First-principles data

Compound	Case	Method	Remark	Energy of the passivating reaction with atom exchange against N₂ and H₂ molecules (negative when exothermic), Fermi level mid-gap in amorphous InGa₃Zn₂O₈ [eV]	ΔE_rxn for passivation from NH₃ releasing H₂ (exothermic negative), at mid-gap E_F of amorphous InGa₃Zn₂O₈ [eV]
O vacancy decorated with NH near the interface of amorphous Al₂O₃ on amorphous InGa₃Zn₂O₈	0.3 Å into the amorphous InGa3Zn2O8 from interface 1	DFT-r2SCAN	one site in one model; includes a wider rearrangement of the stack; a lower structure may be missing; not checked against measurements	0.67	1.66